rVV10 run on LiSr2AgO4 (P4/mmm, no. 123), +3% uniaxial deformation along [001], cell otherwise fixed (remark: without LO-TO splitting) finished: ω_max(Γ) = 544 cm-1
mBEEF run on Hf2ZrSe4Te2 (P3m1, no. 156), at 3 GPa finished: electronic DOS in a window of about ±0.2 eV centered on the Fermi energy = 0.185 states/eV per atom
rigid-ion Morse (force field) run on akimotoite (MgSiO3) (R-3) finished: lowest zone-centre optic mode frequency (negative when imaginary) = 194.7 cm-1
MACE-MPA-0 (machine-learned potential) run on Ba2Sn3PbO6 (P1, no. 1) finished: transverse sound velocity vt of the polycrystalline aggregate = 1.580 km s⁻¹, elastic Debye temperature θD = 185.6 K